Computed values

[MACE-MPA-0+D3(BJ) (machine-learned potential)] BiCuSeO (space group P4/nmm, No. 129): ΔEf = -0.79 eV/atom
[GGA-PBE] AgAl (space group R-3m, No. 166), (11-20) surface, 8.9 Å thin film: average nearest-neighbor distance = 2.755 Å, film thickness (nucleus to nucleus) = 7.373 Å, separation of the closest pair of atoms = 2.698 Å
[GGA-PBEsol] Si9C (space group Imm2, No. 44), (100) surface, 7.3 Å thin film: computed bandgap energy = 0.00 eV
[LDA] Sn3SiGe4 (space group P-43m, No. 215): ΔEf = 0.06 eV/atom
[r²SCAN] SnSi5 (space group P21/m, No. 11), neutral Si-site vacancy (VSi) (site 1 of 5), 24-atom simulation cell, Sn-rich chemical potentials: energy of formation = 2.73 eV
[PET-OMAD-S (machine-learned potential)] platinum diselenide, neutral Se-site vacancy (VSe) in a sheet, 36-atom simulation cell, Se-rich chemical potentials: energy of formation = 1.97 eV
[GGA-PBEsol] AlFeP2S6, nanosheet: CBM depth below vacuum = 4.38 eV
[GGA-PBE] cerussite (lead carbonate) (space group Pnma, No. 62), (010) surface, 5.2 Å thin film: specific surface energy = 0.31 J m⁻²
[HSE06@PBE] MgHgZnTe3 (space group Imm2, No. 44), (100) surface, 8.9 Å thin film: computed direct gap Eg,dir = 2.077 eV
[HSE06] zinc blende gallium phosphide (space group F-43m, No. 216), (110) surface, 11.7 Å thin film: computed bandgap energy = 1.88 eV [experiment: bulk GaP (zincblende, F-43m): band gap 2.3 eV (300 K)]
[GGA-PBEsol] Zr3Fe4Sb2 (space group P31m, No. 157): cell length a = 6.569 Å, unit-cell parameter c = 3.937 Å
[HSE06@PBE] WMoTe4 (space group Pmma, No. 51): computed bandgap energy = 1.15 eV